{"formula": "Ba3Sn4Ge2 (01-13)", "sg": "#156", "xc": "r2SCAN", "surface formation energy [J/m²]": 0.50}
{"formula": "Nb6BeSn (201)", "sg": "#200", "xc": "r2SCAN", "surface formation energy [J/m²]": 1.95}
{"formula": "Mn4Ir2Zn2C", "sg": "#123", "xc": "r2SCAN", "volume [A^3/atom]": 12.9}
{"formula": "CoInSn2", "sg": "I4/mmm", "xc": "r2SCAN", "net spin moment [μB/atom]": 0.00}
{"formula": "ScSnSbS5", "sg": "#11", "xc": "HSE06+D3", "volume [A^3/atom]": 22.4}
{"formula": "strontium diiodide (211)", "sg": "#225", "xc": "r2SCAN", "surface formation energy [J/m²]": 0.19}
{"formula": "Ni6Pd9In", "sg": "#123", "case": "double counting: fixed, kelvin: 600", "xc": "PBEsol+DMFT at 600 K with a fixed double counting, paramagnetic", "band gap of the paramagnetic state from DMFT [eV]": 0.0, "m*/m_DFT from DMFT": 2.20, "electronic specific heat coefficient γ per formula unit from dynamical mean-field theory [mJ/(mol K²)]": 166.2, "largest screened local moment along one axis from paramagnetic DMFT [μB]": 0.60, "maximum root-mean-square z component of the instantaneous local moment in DMFT [μB]": 1.08}
{"formula": "Hf3Ta3Bi2 (01-12)", "sg": "#155", "xc": "r2SCAN", "surface formation energy [J/m²]": 1.37}
{"formula": "TiP3N6", "sg": "#1", "xc": "r2SCAN+rVV10", "volumetric mass density [g/cm3]": 3.42, "E_compound − E_competing phases [meV per atom]": 40, "E_coh [eV/atom]": 5.20}
{"formula": "AgSc2O2(PO4)", "sg": "#2", "xc": "r2SCAN+rVV10", "ΔHf [eV/atom]": -2.90}
{"formula": "NiGaSe2", "sg": "I-42d", "xc": "rev-vdW-DF2", "volumetric mass density [g/cm3]": 5.53, "E_compound − E_competing phases [meV per atom]": 100, "total DOS at the Fermi energy [per eV per atom]": 0.66}
{"formula": "CaAg2S2 (100)", "sg": "#141", "xc": "r2SCAN", "remark": "may be polar", "surface formation energy [J/m²]": 0.55}
{"formula": "InSi6", "sg": "#63", "xc": "r2SCAN", "volumetric mass density [g/cm3]": 3.47, "E_compound − E_competing phases [meV per atom]": 204, "E_coh [eV/atom]": 4.14, "total DOS at the Fermi energy [per eV per atom]": 0.34}
{"formula": "weberite-type Ag2NiCrF7", "sg": "Imma", "xc": "r2SCAN+U", "volume [A^3/atom]": 13.0}
{"formula": "HfTi3Fe2Pd3Sn4", "sg": "#105", "xc": "r2SCAN", "volume [A^3/atom]": 18.6}
{"formula": "CaGd4Y11Ru4I20", "sg": "#1", "xc": "r2SCAN", "volume [A^3/atom]": 35.2}
{"formula": "Y2CoVN4", "sg": "#2", "xc": "r2SCAN", "net spin moment [μB/atom]": 0.00}
{"formula": "Al2SnSi2", "sg": "#51", "case": "non-spin-polarized", "xc": "r2SCAN", "volume [A^3/atom]": 20.7}
{"formula": "Li2RuNbO6", "sg": "R-3", "xc": "r2SCAN", "modulus of rigidity (G) [GPa]": 35, "modulus of elasticity [GPa]": 93}
{"formula": "MnHf2TaN5", "sg": "P1", "xc": "r2SCAN", "volume [A^3/atom]": 12.6}
{"formula": "LaAl2PBr6", "sg": "#68", "xc": "r2SCAN+rVV10", "volume [A^3/atom]": 33.8}
{"formula": "klockmannite CuSe", "sg": "P63/mmc", "case": "no spin", "xc": "r2SCAN+rVV10", "calculated energy band gap [eV]": 0.00}
{"formula": "La2FeS4", "sg": "#11", "xc": "r2SCAN+rVV10", "volumetric mass density [g/cm3]": 4.80, "E_compound − E_competing phases [meV per atom]": 14, "E_coh [eV/atom]": 5.62, "lab value": "La2FeS4 (monoclinic superstructure): density = 4.98 g/cm³ (X-ray density, X-ray diffraction)"}
{"formula": "Nb4Tc2O17", "sg": "#150", "xc": "r2SCAN", "net spin moment [μB/atom]": 0.00}
{"formula": "TiRuS3", "sg": "#163", "xc": "r2SCAN+rVV10", "volumetric mass density [g/cm3]": 4.95, "E_compound − E_competing phases [meV per atom]": 28, "E_coh [eV/atom]": 5.31}
{"formula": "FeScTaO5", "sg": "P-1", "xc": "r2SCAN+U", "ΔHf [eV/atom]": -3.01}
{"formula": "SrBS3", "sg": "#15", "case": "non-spin-polarized", "xc": "r2SCAN", "volume [A^3/atom]": 24.8}
{"formula": "CaRu2O4", "sg": "#14", "case": "non-spin-polarized", "xc": "r2SCAN", "volumetric mass density [g/cm3]": 6.77, "E_coh [eV/atom]": 5.34}
{"formula": "HfRu2Te6", "sg": "#58", "xc": "r2SCAN+rVV10", "volume [A^3/atom]": 26.1}
{"formula": "Mn2Al5", "sg": "#127", "xc": "r2SCAN", "volume [A^3/atom]": 15.0}
{"formula": "BaSrHf2N4", "sg": "#61", "xc": "r2SCAN", "ΔHf [eV/atom]": -1.53}
{"formula": "LiCoCr4S8", "sg": "F-43m", "case": "(310) surface", "xc": "r2SCAN", "electron work function [eV]": 5.69}